Simulation summary

Within HSE06, Sc$_4$RuCo in I422 (remark: without LO-TO splitting) is found to have a highest zone-center phonon frequency of 263 cm⁻¹.
Within HSE06, IrCu in Pm-3m (remark: without LO-TO splitting) is found to have a highest zone-center phonon frequency of 256 cm⁻¹.
Ca3STe2 in I4/mmm was studied in PET-OMat-S (machine-learned potential) (remark: without LO-TO splitting), where its highest zone-center phonon frequency equals 242 cm⁻¹.
Within r2SCAN+D3(BJ)-ATM, MgBi$_2$O$_6$ in P$\bar{3}$1m (remark: without LO-TO splitting) is found to have a highest zone-center phonon frequency of 577 cm⁻¹.
Within PBEsol, Na$_3$CdH$_5$ in I4/mcm (remark: without LO-TO splitting) is found to have a highest zone-center phonon frequency of 1574 cm⁻¹.
Within MACE-MPA-0 (machine-learned potential), Y$_6$C$_3$Se$_2$S in C2/m (at 1.5 GPa) (remark: without LO-TO splitting) is found to have a highest zone-center phonon frequency of 420 cm⁻¹.
Co$_2$RuSi$_2$ in I4/mmm (ε$_{biax}$ = +2% in the (001) plane, all other strains zero) was studied in r2SCAN (remark: without LO-TO splitting), where its highest zone-center phonon frequency equals 511 cm⁻¹.
eta-AuSn$_4$ in Ccce (+3% uniaxial deformation along [100], cell otherwise fixed) was studied in MACE-MPA-0 (machine-learned potential) (remark: without LO-TO splitting), where its highest zone-center phonon frequency equals 114 cm⁻¹.